SCAN run on Se (space group P3121), +1.5% biaxial strain in the (0001) plane finished: directional harmonic mean hole mass ⟨1/m_h*⟩⁻¹ = 0.273 m0; vs measured: unstrained Se (trigonal, P3121): hole mass 1.4 m_e (density-of-states)
GGA-PBE run on hcp platinum (space group P63/mmc, no. 194) finished: lattice parameter a = 2.758 Å, unit-cell parameter c = 4.763 Å, mass per unit volume = 20.65 g cm⁻³, mean nearest-neighbour (NN) spacing = 2.758 Å, shortest distance between platinum and a neighbouring atom = 2.758 Å; vs measured: Pt (cubic, Fm-3m): density 21.4 g/cm³
r2SCAN+D3(BJ)-ATM run on HfZr3O8 (space group C222, no. 21) finished: m_e* = 0.66 m0
SevenNet-l3i5+D3(BJ) (machine-learned potential) run on ScCu2AlO4 (space group P-3m1, no. 164) finished: incompressibility = 156 GPa